First-principles data

compound, space group, system, functional, remark, result, experiment
ordered AlP0.375As0.625, R3m, "biaxial ε_∥ = -1%, (0001) plane", GGA-PBEsol, -, lattice constant a 3.921 Å; lattice constant c 78.05 Å; density 3.276 g/cm³; mean distance to the nearest neighbour 2.400 Å; shortest distance from As to its first shell of neighbours 2.425 Å; longest distance from As to its first shell of neighbours 2.456 Å, -
cubic SrSnO3, Pm-3m, -, r2SCAN meta-GGA, -, lattice constant a 4.067 Å; density 6.279 g/cm³; mean distance to the nearest neighbour 2.202 Å, "SrSnO3 (perovskite, Pnma): density 6.434 g/cm³ (from unit-cell volume)"
Ba-122 (Ba122), -, uniaxially strained by +1% along [110], GGA-PBE, doubtful, lattice constant a 3.984 Å; lattice constant c 12.51 Å; density 6.675 g/cm³; mean distance to the nearest neighbour 2.539 Å; shortest distance from As to its first shell of neighbours 2.323 Å; longest distance from As to its first shell of neighbours 2.323 Å, "unstrained BaFe2As2 (tetragonal, I4/mmm): a = 3.957, c = 12.969 Å (175 K)"
ordered Ge0.5SiSn0.5C, Cm, "biaxial ε_∥ = +0.75%, (100) plane", GGA-PBE, -, lattice constant a 11.50 Å; lattice constant b 3.511 Å; lattice constant c 5.140 Å; density 4.787 g/cm³; mean distance to the nearest neighbour 2.041 Å; shortest distance from Si to its first shell of neighbours 1.907 Å, -
Re3S4Cl, P-1, -, PBE+D3(BJ), -, lattice constant a 6.344 Å; lattice constant b 6.396 Å; lattice constant c 8.602 Å; density 7.442 g/cm³; mean distance to the nearest neighbour 2.381 Å; shortest distance from Re to its first shell of neighbours 2.331 Å, -
LuSc3Ga2Al2O12, R3, uniaxially strained by +1.2% along [0001], GGA-PBE, -, lattice constant a 5.190 Å; lattice constant c 27.68 Å; density 5.364 g/cm³; mean distance to the nearest neighbour 1.961 Å; shortest distance from Al to its first shell of neighbours 1.876 Å; longest distance from Al to its first shell of neighbours 2.024 Å, -
W2Mn3Si, P63/mmc, -3.6% uniaxial strain along [0001], GGA-PBEsol, -, lattice constant a 4.782 Å; lattice constant c 7.372 Å; density 12.75 g/cm³; mean distance to the nearest neighbour 2.434 Å; shortest distance from Si to its first shell of neighbours 2.331 Å; longest distance from Si to its first shell of neighbours 2.331 Å, -
ZrGeSi, C2/c, uniaxially strained by -1.2% along [001], GGA-PBEsol, -, lattice constant a 5.133 Å; lattice constant b 8.761 Å; lattice constant c 5.133 Å; density 6.323 g/cm³; mean distance to the nearest neighbour 2.667 Å; shortest distance from Ge to its first shell of neighbours 2.649 Å, -
ScZrRu3Ni3, P-4m2, -0.8% uniaxial strain along [110], GGA-PBEsol, -, lattice constant a 3.825 Å; lattice constant c 7.445 Å; density 9.382 g/cm³; mean distance to the nearest neighbour 2.650 Å; shortest distance from Zr to its first shell of neighbours 2.694 Å; longest distance from Zr to its first shell of neighbours 2.715 Å, -
Ca2FeMoBi4, P-4m2, -, GGA-PBE, -, lattice constant a 4.424 Å; lattice constant c 10.87 Å; density 8.338 g/cm³; mean distance to the nearest neighbour 3.013 Å; shortest distance from Mo to its first shell of neighbours 2.812 Å; longest distance from Mo to its first shell of neighbours 3.128 Å, -
CoNiSi2, Pmn21, "biaxial ε_∥ = +1.5%, (100) plane", GGA-PBEsol, -, lattice constant a 3.055 Å; lattice constant b 5.243 Å; lattice constant c 5.805 Å; density 6.208 g/cm³; mean distance to the nearest neighbour 2.262 Å; shortest distance from Si to its first shell of neighbours 2.249 Å, -
tetragonal barium titanate, -, "biaxial ε_∥ = -1.5%, (001) plane", GGA-PBEsol, -, lattice constant a 3.900 Å; density 6.174 g/cm³; mean distance to the nearest neighbour 2.070 Å; shortest distance from O to its first shell of neighbours 1.835 Å; longest distance from O to its first shell of neighbours 1.958 Å, "unstrained BaTiO3 (P4mm): a = 3.99 Å, density 6.02 g/cm³ (300 K)"
CuAu-ordered GaAs0.5Sb0.5, P-4m2, -, GGA-PBE, -, lattice constant a 4.229 Å; lattice constant c 5.978 Å; density 5.220 g/cm³; mean distance to the nearest neighbour 2.561 Å; shortest distance from Sb to its first shell of neighbours 2.650 Å; longest distance from Sb to its first shell of neighbours 2.650 Å, -
ScMn4Ga4Al4, I4/mmm, -, GGA-PBE, -, lattice constant a 8.653 Å; lattice constant c 5.190 Å, -
CdInGaO4, Imma, -, GGA-PBE, -, lattice constant a 6.282 Å; lattice constant b 6.499 Å; lattice constant c 9.051 Å; density 6.488 g/cm³; mean distance to the nearest neighbour 2.088 Å, -
Ga4Al2PAs5, Cm, -, GGA-PBEsol, -, lattice constant a 20.67 Å; lattice constant b 3.986 Å; lattice constant c 6.893 Å; density 4.577 g/cm³; mean distance to the nearest neighbour 2.423 Å; β of the conventional cell 109.4 °, -
Th2Zn17-type Sm2Fe15Ga2, -, -, GGA-PBE, -, lattice constant a 8.444 Å; lattice constant c 12.53 Å, -
ordered Mg0.5Cd0.5S0.5Te0.5, P3m1, "biaxial ε_∥ = +3%, (0001) plane", GGA-PBE, -, lattice constant a 4.515 Å; lattice constant c 6.954 Å; density 4.010 g/cm³; mean distance to the nearest neighbour 2.596 Å; shortest distance from S to its first shell of neighbours 2.452 Å; longest distance from S to its first shell of neighbours 2.689 Å, -
ordered Hf0.5Ti0.5N, P4/mmm, -, GGA-PBEsol, -, lattice constant a 3.095 Å; lattice constant c 4.367 Å; density 10.10 g/cm³; mean distance to the nearest neighbour 2.184 Å; shortest distance from Ti to its first shell of neighbours 2.184 Å; longest distance from Ti to its first shell of neighbours 2.189 Å, -
antifluorite Mg2Sn, Fm-3m, -, GGA-PBEsol, -, lattice constant a 6.734 Å; density 3.639 g/cm³; mean distance to the nearest neighbour 2.916 Å, "a = 6.75 Å (antifluorite), density 3.6 g/cm³ (300 K)"
Co4NiGe, P-6m2, -, r2SCAN meta-GGA, -, lattice constant a 3.988 Å; lattice constant c 4.919 Å; density 8.999 g/cm³; mean distance to the nearest neighbour 2.328 Å; shortest distance from Co to its first shell of neighbours 2.302 Å; longest distance from Co to its first shell of neighbours 2.629 Å, -
Ru7Rh3, P-6m2, -, GGA-PBEsol, -, lattice constant a 2.694 Å; lattice constant c 21.33 Å; density 12.59 g/cm³; mean distance to the nearest neighbour 2.630 Å, -
NiAgCu4, Cm, -, GGA-PBE, -, lattice constant a 8.296 Å; lattice constant b 3.694 Å; lattice constant c 5.256 Å; density 9.130 g/cm³; mean distance to the nearest neighbour 2.558 Å; β of the conventional cell 108.2 °, -
NaAlNBr, R3m, -, GGA-PBEsol, -, lattice constant a 3.859 Å; lattice constant c 21.82 Å; density 2.548 g/cm³; mean distance to the nearest neighbour 2.106 Å; shortest distance from N to its first shell of neighbours 1.694 Å; longest distance from N to its first shell of neighbours 1.694 Å, -
Hf3Zr3SiC2N3, Cm, -0.8% biaxial strain in the (001) plane, GGA-PBEsol, -, lattice constant a 5.743 Å; lattice constant b 9.932 Å; lattice constant c 5.774 Å; density 9.663 g/cm³; mean distance to the nearest neighbour 2.242 Å; shortest distance from C to its first shell of neighbours 2.288 Å, -
MnCo6Pt, P4/mmm, uniaxially strained by +2% along [110], GGA-PBEsol, doubtful, lattice constant a 3.566 Å; lattice constant c 6.981 Å; density 11.29 g/cm³; mean distance to the nearest neighbour 2.457 Å; shortest distance from Mn to its first shell of neighbours 2.444 Å; longest distance from Mn to its first shell of neighbours 2.545 Å, -
ordered W0.5Mo0.5C, Pmm2, -, GGA-PBEsol, -, lattice constant a 2.820 Å; lattice constant b 2.898 Å; lattice constant c 5.017 Å; density 12.30 g/cm³; mean distance to the nearest neighbour 2.185 Å; shortest distance from Mo to its first shell of neighbours 2.188 Å, -
cubic spinel CuRh2O4, -, at 3 gigapascals, GGA-PBEsol, -, lattice constant a 8.434 Å; density 7.382 g/cm³; mean distance to the nearest neighbour 1.991 Å; shortest distance from Cu to its first shell of neighbours 1.978 Å; longest distance from Cu to its first shell of neighbours 1.978 Å; change in volume -1.592 %, -
HfPtS2Se2, P3m1, -, r2SCAN+D3(BJ), -, lattice constant a 3.648 Å; lattice constant c 11.40 Å; density 7.531 g/cm³; mean distance to the nearest neighbour 2.507 Å, -
TaSSe, -, two-dimensional crystal, GGA-PBE, -, lattice constant a 3.407 Å; mean distance to the nearest neighbour 2.525 Å; height between the outermost atoms 3.236 Å; shortest distance from Ta to its first shell of neighbours 2.478 Å; longest distance from Ta to its first shell of neighbours 2.618 Å, -
Ba6AgIn, P-6m2, at 0.5 GPa, GGA-PBEsol, -, lattice constant a 7.934 Å; density 5.395 g/cm³; longest distance from In to its first shell of neighbours 3.969 Å; change in volume -3.068 %, -
W3TaSi5, Cm, -, r2SCAN meta-GGA, -, lattice constant a 8.825 Å; lattice constant b 3.278 Å; lattice constant c 9.348 Å; density 11.14 g/cm³; mean distance to the nearest neighbour 2.544 Å; β of the conventional cell 105.8 °, -